Computed values

amorphous oxide with a metal composition of In:Ga:Zn = 1:3:6, Zn atom (bonded to 4 O; 3.95 Å from the defect) at interstitial H (charge +1; as a hydroxyl; nearest metals Zn at 2.5 Å, Zn at 2.5 Å, Zn at 2.6 Å, Ga at 3.1 Å and In at 3.6 Å) | r²SCAN (remark: not checked against measurements; a learned potential made the glass; includes a lasting rearrangement of the glass; without the cell's charged background, about 0.2 eV higher per unit of positive charge; with the core hole its sign may differ) | initial-state Zn 1s core-level shift (CLS) from the mean Zn binding energy in the defect-free film: -0.08 eV | Zn 1s binding energy shift in the initial-state approximation, relative to the same atom without the defect: 0.13 eV
amorphous oxide of In and Zn in the atomic ratio 1:2, Zn atom (bonded to 4 O; 2.97 Å from the defect) at interstitial H (charge +1; as a hydroxyl; nearest metals Zn at 2.5 Å, Zn at 2.6 Å, Zn at 2.6 Å, Zn at 2.7 Å and Zn at 2.9 Å) | r²SCAN (remark: not checked against measurements; a learned potential made the glass; without the cell's charged background, about 0.2 eV higher per unit of positive charge; with the core hole its sign may differ) | initial-state Zn 1s core-level shift (CLS) from the mean Zn binding energy in the defect-free film: -0.01 eV | Zn 1s binding energy shift in the initial-state approximation, relative to the same atom without the defect: 0.01 eV
amorphous In-Ga-Zn oxide (In:Ga:Zn = 3:1:2), Zn atom (bonded to 4 O; to 5 O without the defect; 2.66 Å from the defect) at an O vacancy with one H 4.0 Å away (charge -1; as H on metal; the missing O was bonded to 2 In and 2 Zn; the metals nearest to the vacant site are In at 1.3 Å, In at 1.7 Å, In at 2.8 Å, Zn at 3.8 Å and Ga at 3.8 Å) | r²SCAN (remark: not checked against measurements; a learned potential made the glass; metals trap two of the electrons, and in HSE06 such forms are almost never as stable as charge +1; without the cell's charged background, about 0.2 eV higher per unit of positive charge; with the core hole its sign may differ) | initial-state Zn 1s core-level shift (CLS) from the mean Zn binding energy in the defect-free film: 0.30 eV | Zn 1s binding energy shift in the initial-state approximation, relative to the same atom without the defect: 0.27 eV
amorphous oxide with a metal composition of In:Ga:Zn = 3:1:1, Zn atom (bonded to 3 O; 3.97 Å from the defect) at an O vacancy holding one H (charge +1; as H on metal; the missing O was bonded to 2 In and 2 Zn; nearest metals Zn at 1.9 Å, Zn at 1.9 Å, In at 2.1 Å, In at 2.5 Å and Zn at 3.7 Å) | r²SCAN (remark: not checked against measurements; a learned potential made the glass; without the cell's charged background, about 0.2 eV higher per unit of positive charge; with the core hole its sign may differ) | initial-state Zn 1s core-level shift (CLS) from the mean Zn binding energy in the defect-free film: 0.96 eV | Zn 1s binding energy shift in the initial-state approximation, relative to the same atom without the defect: 0.00 eV